{"formula": "CuCNS", "sg": "P63mc", "case": "Te substituting for S, 1 in 8", "xc": "SevenNet-l3i5 (machine-learned potential)", "substitution energy [eV]": 1.0}
{"formula": "HfSn2S4Se2", "sg": "C2/m", "xc": "LDA", "remark": "doubtful: the gap is so narrow that the bands may be inverted", "CBM effective mass [m_0]": 0.75}